First-principles data

RuSi (Pm-3m), Nb migration by the vacancy mechanism, on Si's site, paired with a vacancy of Si, rich limits set by the pure elements or spontaneous vacancies, ignoring other compounds by RPBE on r²SCAN geometries (remark: the same calculation in r2SCAN missed its lab check; may not be converged with the cell's size; diffusion in real samples may be far faster) => diffusion activation energy at the equilibrium vacancy concentration under Ru-rich conditions 3.39 eV, diffusion activation energy at the equilibrium vacancy concentration under Si-rich conditions 3.86 eV
tetragonal Ti$_2$CN (I4$_1$/amd, tetragonal), hafnium diffusion by exchange with a vacancy, ordered alloy, substitutional on the Ti site, paired with a Ti vacancy by RPBE on r²SCAN geometries (remark: the same calculation in r2SCAN missed its lab check; diffusion in real samples may be far faster) => equilibrium-vacancy diffusion activation energy with μ_Ti set to bulk Ti 9.42 eV
TiSi (Pnma), Au migration by the vacancy mechanism, on Ti's site, paired with a vacancy of Ti, axes b < c < a, rich limits set by the pure elements or spontaneous vacancies, ignoring other compounds by r2SCAN (remark: this method missed its lab check; diffusion in real samples may be far faster) => diffusion activation energy at the equilibrium vacancy concentration under Ti-rich conditions 6.18 eV, diffusion activation energy at the equilibrium vacancy concentration under Si-rich conditions 4.57 eV
hexagonal tantalum disilicide (P6$_2$22, hexagonal), rhenium diffusion by exchange with a vacancy, Ta-site species + V_Ta pair, chemical-potential range cut off by elemental precipitation or spontaneous vacancies, stability against other compounds not imposed by optB86b-vdW on r²SCAN geometries (remark: the same calculation in r2SCAN missed its lab check; an upper bound; diffusion in real samples may be far faster) => diffusion activation energy at the equilibrium vacancy concentration under Ta-rich conditions 8.39 eV, diffusion activation energy at the equilibrium vacancy concentration under Si-rich conditions 7.03 eV
hexagonal titanium silicocarbide (P6$_3$/mmc, hexagonal), hafnium diffusion by exchange with a vacancy, substitutional on the Si site, paired with V_Si by PBEsol on r²SCAN geometries (remark: the same calculation in r2SCAN missed its lab check; diffusion in real samples may be far faster) => equilibrium-vacancy diffusion activation energy with μ_Si set to bulk Si 3.53 eV
hexagonal tantalum mononitride (P$\bar{6}$2m, hexagonal), osmium diffusion by exchange with a vacancy, Ta-site species + V_Ta pair, chemical-potential range cut off by elemental precipitation or spontaneous vacancies, stability against other compounds not imposed by PBEsol on r²SCAN geometries (remark: the same calculation in r2SCAN missed its lab check; may not be converged with the cell's size; diffusion in real samples may be far faster) => diffusion activation energy at the equilibrium vacancy concentration under Ta-rich conditions 6.41 eV, diffusion activation energy at the equilibrium vacancy concentration under N-rich conditions 3.73 eV
orthorhombic zirconium disilicide (Cmcm, orthorhombic), magnesium diffusion by exchange with a vacancy, on Si's site, paired with a Si vacancy, axes c < a < b, rich limits from the pure elements or spontaneous vacancy formation, competing phases ignored by PBEsol on r²SCAN geometries (remark: the same calculation in r2SCAN missed its lab check; diffusion in real samples may be far faster) => diffusion activation energy at the equilibrium vacancy concentration under Zr-rich conditions 1.24 eV, diffusion activation energy at the equilibrium vacancy concentration under Si-rich conditions 2.38 eV
hexagonal hafnium (P6$_3$/mmc, hexagonal), gold diffusion by exchange with a vacancy, substitutional on the Hf site, paired with V_Hf by RPBE on r²SCAN geometries (remark: the same calculation in r2SCAN missed its lab check on differences between solutes) => activation energy of diffusion with equilibrium vacancies 2.86 eV, activation energy of diffusion at a fixed vacancy concentration 0.62 eV